First-principles data

DFT-r2SCAN run on RbPaO3 (space group Pm-3m, #221), (110) surface finished: surface energy = 1.04 J/m2
DFT-r2SCAN run on scandium vanadate (ScVO4) (space group P2/c, #13), (010) surface finished: surface energy = 0.30 J/m2
DFT-r2SCAN run on orthorhombic BeSiN2 (space group Pna21), no spin finished: density = 3.24 g/cm³, cohesive energy = 5.91 eV/atom; vs experimental value: BeSiN2 (Pna21): density 3.24 g/cm³ (298 K, X-ray)
r2SCAN+rVV10 run on SbTeSe3 (space group P2_1/m, #11), (11-1) surface (remark: perhaps lowered by a distortion) finished: surface energy = 0.18 J/m2
DFT-HSE06 run on wolframite indium tantalate finished: net moment = 0.00 μB/atom
r2SCAN+rVV10 run on Ba4Al3Si5 (space group P-6m2, #187) finished: density = 3.96 g/cm³, energy above competing phases = 9 meV/atom, cohesive energy = 4.16 eV/atom, states at Fermi level = 0.45 per eV per atom
DFT-r2SCAN run on Hf2Fe3Co (space group P63/mmc) finished: largest atomic moment = 2.55 μB, magnetisation = 0.98 T, size of the spin polarisation at Fermi level = 14 %, lead of parallel spins over the best other order = 120 meV per magnetic atom
DFT-r2SCAN run on Sr3Y2Ge3O12 (space group Ia-3d, #230) finished: density = 5.01 g/cm³, energy above competing phases = -42 meV/atom, cohesive energy = 5.87 eV/atom
RPBE run on Pd5Ge2 (space group C2/c, #15), (11-2) surface finished: adsorption energy of H by RPBE = -0.38 eV
r2SCAN+U run on Sr2CoCrO6 (space group Cm) finished: energy of formation = -2.27 eV/atom
r2SCAN+rVV10 run on CrSnSe3 (space group R-3) finished: exfoliation energy = 22.2 meV/Å², exfoliation energy without the dispersion term = 6.64 meV/Å²
DFT-r2SCAN run on NiCoTe2 (space group P-3m1, #164) finished: bulk modulus = 68 GPa